Computed values

HSE06 run on Si2N2O in Cmc21, F on O's site next to a vacancy of Si, charge -1, spin 1, about C1 symmetry, nucleus: N with 2 Si at 1.69 to 1.71 Å, 3.04 Å from the atom with the most spin finished: principal component of A(¹⁴N) with the smallest absolute value = 2.47 MHz, ¹⁴N principal hyperfine coupling constant (middle by magnitude) = 4.08 MHz, ¹⁴N HFC tensor principal value of greatest magnitude = 56.2 MHz, core-polarization correction to the ¹⁴N Fermi-contact hyperfine coupling = -17.9 MHz
HSE06 run on wurtzite GaN in P63mc, N-on-Ga antisite defect, charge -1, spin 1/2, about Cs symmetry, nucleus: N with 2 N at 1.46 Å, part of the defect and with the most spin finished: principal component of A(¹⁴N) with the smallest absolute value = 4.67 MHz, ¹⁴N principal hyperfine coupling constant (middle by magnitude) = 5.94 MHz, ¹⁴N HFC tensor principal value of greatest magnitude = 127 MHz, core-polarization correction to the ¹⁴N Fermi-contact hyperfine coupling = -40.2 MHz
HSE06 run on wurtzite AlN in P63mc, C on N's site next to a vacancy of Al, charge -1, spin 1/2, about Cs symmetry, nucleus: N with 3 Al at 1.80 to 1.83 Å, 3.44 Å from the atom with the most spin, mean of 2 alike (remark: this charge is never the stable one) finished: principal component of A(¹⁴N) with the smallest absolute value = 1.39 MHz, ¹⁴N principal hyperfine coupling constant (middle by magnitude) = 1.63 MHz, ¹⁴N HFC tensor principal value of greatest magnitude = 11.0 MHz, core-polarization correction to the ¹⁴N Fermi-contact hyperfine coupling = -3.18 MHz
HSE06 run on beta-Si3N4, pair made of substitutional P on the Si site and substitutional P on the Si site, charge -1, spin 1/2, about C1 symmetry, nucleus: N with 2 Si at 1.73 Å and 1 P at 1.76 Å, 1.76 Å from the atom with the most spin (remark: this charge is never the stable one) finished: principal component of A(¹⁴N) with the smallest absolute value = -1.39 MHz, ¹⁴N principal hyperfine coupling constant (middle by magnitude) = -1.85 MHz, ¹⁴N HFC tensor principal value of greatest magnitude = 6.01 MHz, core-polarization correction to the ¹⁴N Fermi-contact hyperfine coupling = -2.12 MHz